Simulation summary

| Formula | Symmetry | Case | Method | Remark | Result |
|---|---|---|---|---|---|
| Sr2Ti2O5 | P4/mmm | neutral Sr interstitial, 36-atom cell | BEEF-vdW | - | density of states within about 0.4 eV of the Fermi level 0.374 states/eV per atom |
| monoclinic ordered HfS₀.₂Se₁.₆Te₀.₂ | Cm | free-standing 2D crystal, thickness 1 layer | r2SCAN+D3(BJ) | - | cleavage energy 0.3 J/m2 |
| tetragonal intermetallic HfTiNbPd | P4mm | - | DFT-PBEsol | without LO-TO splitting | top optical phonon 248 cm-1 |
| tetradymite-type Sb2SeTe2 | R-3m | Ge substituting for Te, 1 in 14 | optB86b-vdW | doubtful: it includes the strain energy of another functional's geometry | substitution energy 1.4 eV |
| (110) orthorhombic Ba4 O1 P2 surface | Cmce | film 9.7 angstroms in thickness | DFT (r2SCAN) | - | ionization energy 2.5 eV |
| monoclinic ordered In₀.₅Ga₀.₅Te₀.₅S₀.₅ | Pm | - | r2SCAN+D3(BJ) | - | hole mass (harmonic mean over directions) 0.356 m_e; shear modulus (Hill average) 16.39 GPa; Young's modulus (Hill average) 41.28 GPa; energy of mixing from Ga2TeS and In2TeS in the R3m structure 13.60 meV/atom; Poisson's ratio (Hill average) 0.259 |
| monoclinic scandium indium gallium nitride (ScIn₄GaN₆) | Cm | neutral point defect Sc_In (site 3 of 4), 36-atom supercell, referenced to the pure elements | DFT-PBEsol | - | defect formation energy -3.5 eV |
| SnSi4C3Ge2 | Imm2 | sheet, 2 layers | r2SCAN+rVV10 | - | computed band gap 0.0 eV |
| monoclinic zirconium tin sulfide (ZrSnS₄) | P2₁ | (100) surface plane, film 6.2 angstroms in thickness | DFT-PBEsol | - | surface energy 0.3 J/m2 |
| TiPtAg | P2/m | - | r2SCAN+SOC | - | computed band gap 0.0 eV |
| Mg2Pb2S3Se | Pm | neutral Cu interstitial, 32-atom cell | DFT (r2SCAN) | - | computed widest gap near the Fermi level 1.036 eV; computed gap between filled and empty levels 0.000 eV |
| intermetallic PtAg | - | (101̄1) surface slab, ~9 Å thick ({20-21} of the parent hexagonal lattice), outermost Ag replaced by Cu | DFT-PBEsol | - | work function 4.9 eV |
| palladium tin selenide (Pd₅SnSe₂) | - | point defect Mn_Pd (10-fold site) in a sheet, 1-in-20 replacement | r2SCAN+rVV10 | - | substitution energy -0.5 eV |
| cubic intermetallic ZrAuIn | F4̄3m | - | DFT-PBEsol | - | computed band gap 0.5 eV |
| YNbN2O | Pmc21 | (010) surface, 12.3 Å film | DFT (r2SCAN) | - | ionization energy 5.3 eV |
| (110) tetragonal intermetallic Nb₅Mo surface | P4/mmm | film 6.9 angstroms in thickness | SOGGA | doubtful: it includes the strain energy of another functional's geometry | surface energy 2.7 J/m2 |
| orthorhombic rubidium silver chloride (RbAg₂Cl₃) | Immm | - | DFT-PBEsol | - | hole mass (harmonic mean over directions) 0.955 m_e; shear modulus (Hill average) 7.73 GPa; Young's modulus (Hill average) 21.22 GPa; Poisson's ratio (Hill average) 0.373; longitudinal speed of sound in a polycrystal 2.953 km/s |
| orthorhombic Al2 As3 In4 P3 | Pmm2 | neutral point defect V_As (site 1 of 3), 24 atoms per supercell | DFT (r2SCAN) | - | computed widest gap near the Fermi level 0.457 eV; computed gap between filled and empty levels 0.000 eV |
| orthorhombic intermetallic TaMnNi₃Rh₃ | Amm2 | - | MACE-MPA-0 (machine-learned potential) | - | shear modulus (Hill average) 106.7 GPa; Young's modulus (Hill average) 275.2 GPa; highest zone-centre vibration of the computed cell 240.7 cm⁻¹; energy of mixing from TaMnRh6 and TaMnNi6 in the P4/mmm structure -3.088 meV/atom; Poisson's ratio (Hill average) 0.290; longitudinal speed of sound in a polycrystal 5.690 km/s |
| (100) orthorhombic Cu2 Ge1 S3 surface | Imm2 | film 7.5 angstroms in thickness | DFT (r2SCAN) | - | mean distance to the nearest neighbour 2.212 Å; distance between the film's outermost nuclei 6.138 Å; shortest distance between two atoms 2.168 Å |
| trigonal barium hafnium vanadium oxide (BaHfV₂O₈) | P3̄m1 | point defect Mo_V, 1-in-6 replacement | DFT (r2SCAN) | - | computed widest gap near the Fermi level 3.463 eV; computed gap between filled and empty levels 0.000 eV |
| monoclinic intermetallic MoRh₄ | C2/m | point defect W_Mo, 1-in-6 replacement | PET-OMat-S (machine-learned potential) | - | substitution energy 0.0 eV |
| triclinic ordered SnSi₂.₅Ge₀.₅C₃ | P1 | neutral point defect Ge_Si (site 3 of 5), 28-atom supercell, referenced to the pure elements | hybrid DFT (HSE06) | doubtful: it includes the strain energy of another functional's geometry | defect formation energy 0.8 eV |
| moganite (SiO2) | C2/c | - | DFT (r2SCAN) | - | hole mass (harmonic mean over directions) 2.940 m_e |